Calculated properties

PBEsol+D3(BJ) gives LiAlSi in F-43m (+2% biaxial strain in the (110) plane) a calculated band-gap energy of 0.00 eV. DFT (PBEsol) gives SrGaSnH in P3m1 (on the lattice of BaGaSnH) a calculated band-gap energy of 0.21 eV.